Simulation summary

LiLaTi2O6 (R3) by HSE06 → theoretical minimum direct band gap 4.36 eV
Mn3VO3F3 (R3) by r2SCAN+rVV10 → formation energy -2.49 eV atom⁻¹
YNiSi3 (Cmmm) by PBE → net magnetic moment μ 0.00 μ_B/atom
Mn2O3Zn (I-4m2) by r2SCAN → ρ_calc 4.96 g/cc, energy relative to competing phases 2 meV atom⁻¹, atomization energy per atom 4.55 eV atom⁻¹